Simulation summary

At the vdW-DF-C09 level, Y replacing Ca (YCa) in Ca2 Ir3 Ru1 Si4 (space group P-4m2, tetragonal) (1 in 8) (remark: doubtful: it includes the strain energy of another functional's geometry) shows a substitution energy of -0.81 eV.

At the LDA level, Al2CO (space group I-42d) shows an electron effective mass m* of 0.36 m_e.